crystal  system  method  remark  result
clean Ru(0001)  reaction [C5H14NSi]* + Hf(NEtMe)4 → NEtMe* + [C5H14NSi]Hf(NEtMe)3* (Hf(NEtMe)4 = tetrakis(ethylmethylamido)hafnium) at a full inhibitor layer of (dimethylamino)trimethylsilane (bound by SiMe3(NMe2) → SiC5H14N* + ½ H2; 1.9 per nm²), 1.57 nm² cell  r2SCAN+rVV10  not checked against measurements; from a constrained structure, not a true saddle  transition-state energy (relative to the separated reactants) 2.07 eV; activation barrier (from the adsorbed state) 2.78 eV
clean W(110)  reaction [CH3O3S]* + HfCl4 → Cl* + [CH3O3S]HfCl3* at a full inhibitor layer of methanesulfonic acid (bound by MeSO3H → CH3SO3* + ½ H2; 6.1 per nm²), 1.48 nm² cell  optB88-vdW//r2SCAN+rVV10  not checked against measurements  transition-state energy (relative to the separated reactants) 1.57 eV; activation barrier (from the adsorbed state) 2.70 eV
amorphous SiO2 with 4.1 OH per nm²  reaction O-H* + Mo(cht)(CO)3 → O-Mo(CO)3(cht·H)* (Mo(cht)(CO)3 = tricarbonyl(cycloheptatriene)molybdenum) at a full inhibitor layer of (dimethylamino)trimethylsilane (bound by SiMe3(NMe2) + H* → SiC3H9* + C2H7N; 2.8 per nm²), 1.45 nm² cell  ωB97M-V//r2SCAN+rVV10  not checked against measurements; from a constrained structure, not a true saddle; one patch of a glass that a learned potential made; the slab has a lower form; the true top may be higher  transition-state energy (relative to the separated reactants) 1.84 eV; activation barrier (from the adsorbed state) 2.53 eV; shift of the transition-state energy by the inhibitor (inhibited less uninhibited surface, each at its best site) 1.81 eV
amorphous HfO2 surface bearing 6.7 OH groups per nm²  reaction HfCl4 → HfCl3* + Cl* at a full inhibitor layer of ethanethiol (bound by EtSH + OH* → C2H5S* + H2O; 3.3 per nm²), 1.19 nm² cell  optB88-vdW//r2SCAN+rVV10  not checked against measurements; one patch of a glass that a learned potential made; the top may be a constrained point on the way into the layer  transition-state energy (relative to the separated reactants) -0.27 eV; shift of the transition-state energy by the inhibitor (inhibited less uninhibited surface, each at its best site) 1.73 eV